Calculated properties

[LDA] Ta₂AuAl (#123), (110) face, slab thickness = 8.1 Å: DOS near EF (about ±0.2 eV) = 0.584 states/eV per atom